At the DFT (r2SCAN) level, a vacancy of O next to interstitial H in monoclinic HfO2 in P21/c (charge +1, on the O site with 3 Hf at 2.04 to 2.14 Å) (remark: such values missed their lab check, which had only other elements; the H fills the vacancy; the frozen core may make Hf's shifts 10 to 20% too large) shows an initial-state Hf 4f binding-energy shift from the perfect crystal (one atom 2.1 Å from the defect's centre, the lower in value of 2 sorts there) of 0.35 eV, an initial-state Hf 4f binding-energy shift from the perfect crystal (one atom 2.1 Å from the defect's centre, the higher in value of 2 sorts there) of 0.47 eV, an initial-state Hf 4f binding-energy shift from the perfect crystal (one atom 2.2 Å from the defect's centre) of 0.30 eV and an initial-state Hf 4f binding-energy shift from the perfect crystal (one atom 3.6 Å from the defect's centre) of 0.20 eV.